DFT results

Crystal, Space group, Method, Average volume per atom [Å^3/atom]
Bi4Ni3S9, C2/m, r2SCAN+rVV10, 21
Ag2TiSnO6, P2/m, r2SCAN+rVV10, 12